According to optB88-vdW//rev-vdW-DF2, the dissociation of adsorbed HI into adsorbed H and I on Mo(111) (remark: not checked against measurements) has a reaction energy relative to isolated adsorbed species, without coadsorbate interactions of -2.48 eV.
According to optB88-vdW//rev-vdW-DF2, the reaction Ru(C2H5)(Cp)* → Ru(C2H5)* + (Cp)* on Ru(10-11) (remark: this method puts whole depositions too far uphill) has a reaction energy relative to isolated adsorbed species, without coadsorbate interactions of -0.67 eV.